1. (01-12) Co2GeO4 surface (R-3m), Ge termination above Co2O4 and, on the other side, Co2O4 termination above Ge: r2SCAN+U mean specific surface energy 1.48 J m-2, unoccupied surface-state depth (E_c − E_ss) 1.73 eV, half the trace of the mean surface stress tensor (tensile positive) 2.3 N/m
2. Hg4ZnTe5 (R3m), (01-12) surface, ending in Te over Hg, Te, Hg and Te and, on the other side, ending in Hg over Te, Hg, Te and Zn: r2SCAN+rVV10 mean specific surface energy 0.40 J m-2, half the trace of the mean surface stress tensor (tensile positive) 0.1 N/m
3. (0001) π-Al9FeMg3Si5 surface, 2 Si termination above 3 Al and, on the other side, Mg3Si termination above 2 Si: r2SCAN meta-GGA mean specific surface energy 0.95 J m-2, half the trace of the mean surface stress tensor (tensile positive) 0.6 N/m
4. (001) TiKCs2F6 surface (Immm), KTiF4 termination above F and, on the other side, F termination above 2 Cs: r2SCAN+U mean specific surface energy 0.42 J m-2, half the trace of the mean surface stress tensor (tensile positive) 0.4 N/m
5. SrMg4Au (Pmma), (100) surface, ending in half a plane of Mg over Mg and Mg and, on the other side, ending in half a plane of Mg over SrMgAu: r2SCAN meta-GGA mean specific surface energy 0.83 J m-2, half the trace of the mean surface stress tensor (tensile positive) 0.3 N/m
6. (110) Tc7U4Si6 surface (Im-3m), a half-occupied layer of Tc termination above 2 Si and, on the other side, a half-occupied layer of Tc termination above U2TcSi2: r2SCAN meta-GGA mean specific surface energy 2.20 J m-2, half the trace of the mean surface stress tensor (tensile positive) 1.1 N/m
7. (110) Au5V surface (Cmmm), Au termination above V and, on the other side, Au termination above Au and Au: r2SCAN meta-GGA mean specific surface energy 1.17 J m-2, half the trace of the mean surface stress tensor (tensile positive) 1.6 N/m
8. Ti2NiIr (Fm-3m), (111) surface, ending in Ni over Ti and, on the other side, ending in Ti over Ir: r2SCAN meta-GGA mean specific surface energy 1.90 J m-2, half the trace of the mean surface stress tensor (tensile positive) 2.3 N/m
9. Cu4Ga3AlSe8 (P1), (001) surface, ending in Cu over Se, Cu, Se and Al and, on the other side, ending in Se over Ga, Se, Ga, Se, Cu, Se, Cu, Se and Ga: r2SCAN meta-GGA mean specific surface energy 0.46 J m-2, half the trace of the mean surface stress tensor (tensile positive) 0.1 N/m
10. Fe4AlSi3 (P4/mmm), (101) surface, ending in AlSi over 2 Fe and, on the other side, ending in 2 Fe over 2 Si: r2SCAN meta-GGA mean specific surface energy 3.10 J m-2, half the trace of the mean surface stress tensor (tensile positive) 3.5 N/m
11. (001) AlPt7Ca2P3 surface (I-4m2), Ca termination above Pt and, on the other side, P termination above 2 Pt: r2SCAN meta-GGA mean specific surface energy 1.30 J m-2, half the trace of the mean surface stress tensor (tensile positive) 1.6 N/m
12. (010) AlCu2Se2S surface (Cc), CuSe termination above CuSe and, on the other side, AlSeS termination above Cu: r2SCAN meta-GGA mean specific surface energy 0.48 J m-2, half the trace of the mean surface stress tensor (tensile positive) 0.3 N/m
13. ZrCuGe2 (P4/nmm), (001) surface, ending in Zr over Ge and, on the other side, ending in 2 Ge over Zr: r2SCAN meta-GGA mean specific surface energy 1.81 J m-2, half the trace of the mean surface stress tensor (tensile positive) -0.2 N/m
14. (021) Al2InSb3 surface (Cc), a half-occupied layer of In termination above Sb: r2SCAN+rVV10 mean specific surface energy 0.83 J m-2, half the trace of the mean surface stress tensor (tensile positive) 0.7 N/m
15. (10-11) BaGe7P12 surface (R-3), Ba termination above Ge and, on the other side, Ge termination above P: r2SCAN meta-GGA mean specific surface energy 0.58 J m-2, half the trace of the mean surface stress tensor (tensile positive) 0.3 N/m
16. (110) InPd2Th2 surface (P4/mbm), Th termination above 2 In and, on the other side, Pd termination above Th2Pd2: r2SCAN meta-GGA mean specific surface energy 1.38 J m-2, half the trace of the mean surface stress tensor (tensile positive) 1.4 N/m